Calculated properties

Crystal & Theory & Energy relative to the P41212 structure [meV/atom] \\
\hline
fluorite SiO$_{2}$ & BKS (force field) & 749.7 \\